Calculated properties

| compound | symmetry | case | lab value | functional | remark | result |
|---|---|---|---|---|---|---|
| ordered Ga0.5Al0.5Sb | #115 | - | - | DFT-LDA | - | calculated E_g 0.46 eV |
| Mn2CoAuSb2 | #160 | - | - | DFT (PBE) | - | total magnetic moment per atom 1.34 μ_B/atom |
| NbSiC2 | #186 | - | - | PET-OMAD-S (machine-learned potential) | - | E_form 0.11 eV atom⁻¹ |
| Mn3Ni3Ge2 | #166 | - | - | DFT (PBEsol) | - | V/N 11.3 Å³/atom |
| B6PN5 | #157 | - | - | GFN1-xTB (tight binding) | - | V/N 6.8 Å³/atom |
| BiIr2NbS8 | #31 | (001)-plane biaxial strain: +2%, cell clamped out of plane | - | PBE+D3(BJ) | - | strain energy 10.01 meV per atom; mean in-plane stress (negative in compression) 3.853 GPa |
| MoN | P-62m | - | MoN (phase not stated): formation enthalpy = -70 kJ/mol | MACE-MPA-0 (machine-learned potential) | - | E_form -0.26 eV atom⁻¹ |
| CaF2-type nickel disilicide | - | ε_biax = +3% in the (110) plane | - | RPBE | - | DOS within ~0.2 eV of E_F 0.316 states/eV per atom; Fermi velocity averaged over the Fermi surface 6.323 10⁵ m/s |
| CdCl2-type NiCl2 | R-3m | - | - | r2SCAN meta-GGA | - | total magnetic moment per atom 0.67 μ_B/atom |
| PdFe | #166 | - | - | PET-OMat-S (machine-learned potential) | without LO-TO splitting | ω_max(Γ) 238 cm-1 |
| MgCoO2 | #156 | - | - | DFT (PBEsol) | - | mass per unit volume 4.158 g/cm3; average nearest-neighbor distance 1.948 Å; a-axis lattice constant 3.228 Å; unit-cell parameter c 15.30 Å; mean Co-site bond distance (CN = 4) 1.954 Å |
| ScCu2InO4 | C2/m | +3% uniaxial strain along [001] | - | DFT (PBEsol) | - | lowest optical-branch frequency at the BZ center (negative for an imaginary mode) 67.37 cm-1 |